At the HSE06 level, a substitutional chlorine impurity (Cl_O) in amorphous InGaZnO₄ (original O-site coordination: Ga, Zn and In at 1.86, 1.97 and 2.21 Å, respectively) (remark: a learned potential made the glass; not checked against measurements; one site in one model; one of its charges may have a lower form; includes a lasting rearrangement of the glass; in a larger cell the conduction band may take its electrons) shows a transition level ε(+1/−1) measured down from the CBM of -0.80 eV.